First-principles data

SevenNet-l3i5 (machine-learned potential) predicts that GaCdCrF6 (space group P312) has a volume of 16.2 Å³/atom.

LDA gives Mo6Sn2O (space group Fm-3m) a density of states within about 0.2 eV of the Fermi level of 0.808 states/eV per atom.

r2SCAN gives AuTa (space group P4/nmm) (m/n superlattice, m = 2, n = 2) a density of 17.91 g/cm³, a mean distance to the nearest neighbour of 2.825 Å, a lattice constant a of 3.415 Å, a lattice constant c of 6.011 Å, a mean distance from Ta to its 8 nearest neighbours of 2.852 Å and a mean distance from Au to its 8 nearest neighbours of 2.837 Å.

evGW0@r2SCAN predicts that ordered Ge0.75Si0.25 (space group R3m) has a calculated band gap of 1.00 eV.